When a H–H defect pair (H_i–H_i) in cubic cadmium telluride (charge 0, D2d symmetry, local vibrational mode: the 3rd highest of 5, mainly a rattling of the whole H2 molecule) is calculated with r2SCAN, the proportion of the vibrational mode's kinetic energy carried by one atom of the defect's hydrogen pair is 0.50, the E_kin(atom)/E_kin(mode) for the other of the two H atoms in the defect is 0.50 and the angle between ⟨100⟩ and the displacement of the other of the two H atoms in the defect is 3 °.